- Cu5AgAu4 in Pmmm: r2SCAN meta-GGA mean interband ε2 from 800 to 2500 nm 9.1